Calculated properties

PBEsol ΔSCF on r²SCAN+rVV10 geometries gives a C atom (in C6H18N3Zr; bonded to 3 H and N; one of 6 alike) of the adsorbed product of the step N-H* + Zr(NMe2)4 → N-Zr(NMe2)3* + HNMe2 on α-cristobalite SiO2(101) with 4.9 NH2 per nm² (coverage 0.61 per nm²) (remark: not checked against measurements; one of several forms of this termination; the surface is metastable, as it has a lower form; the product may have lower forms) a ΔEB C 1s relative to Zr(NMe2)4 in the gas phase, C with 3 H and N neighbours, averaged over 8 atoms of -1.17 eV.
PBEsol ΔSCF on r²SCAN+rVV10 geometries gives a C atom (bonded to 3 H and C; one of 3 alike) of intact adsorbed AlEt3 on Si(100)-(2×1) with the dangling bond of every dimer atom saturated by one F (at a coverage of 0.85/nm²) (remark: not checked against measurements; at best metastable, as a reacted form is lower) a C 1s CLS (zero at C attached to 3 H and C in gas-phase AlEt3) of -0.98 eV.